At the PBEsol+D3 level, MgAs2O6 in P-31m shows an E_f of -1.7 eV/atom.

At the PET-OMAD-S+D3(BJ) (machine-learned potential) level, ordered Al0.5Ga1.5Se2Te in Cm shows an E_f of -0.4 eV/atom.

According to DFT (PBEsol), Co2SbO6 in P-31m has an E_f of -1.2 eV/atom.

According to DFT (PBEsol), ZrRhAgSn in F-43m has an E_f of -0.5 eV/atom.

According to hybrid DFT (HSE06), MoNbCo2Si4 in P-4m2 (remark: doubtful: it includes the strain energy of another functional's geometry) has an E_f of -0.1 eV/atom.

According to DFT (PBEsol), Sc2AuIn3 in P3m1 has an E_f of -0.5 eV/atom.

According to DFT (r2SCAN), InCuSnS3 in Ama2 has an E_f of -0.5 eV/atom.

According to DFT (PBEsol), W3Cr3C2N4 in P3m1 has an E_f of -0.1 eV/atom.

According to DFT (r2SCAN), MoCr5 in Cmmm (remark: doubtful: a missing or small moment may come from starting with too little spin, or none) has an E_f of 0.3 eV/atom.

According to r²SCAN+rVV10, CTe2 (carbon ditelluride) in Pnma has an E_f of 1.1 eV/atom.

According to r²SCAN+rVV10, VCo6Ge6 in P6/mmm (remark: doubtful: it includes the strain energy of another functional's geometry) has an E_f of -0.1 eV/atom.

According to DFT (r2SCAN), ZrO2 in Pbca has an E_f of -3.7 eV/atom. In experiments on ZrO2 (monoclinic, P21/c), the formation enthalpy is -263.1 kcal/mol (298 K).